Crystal & Space group & System & Functional & Substitution energy E_sub [eV] \\
\hline
Ni4Cu3In3 & P-3m1 & Zn substituting for Cu (6-fold site), 1 in 9 & r2SCAN-L & -0.54 \\
Sc10Sn3Sb3 & P31m & Al substituting for Sb, 1 in 9 & PET-OMat-S (machine-learned potential) & 1.21 \\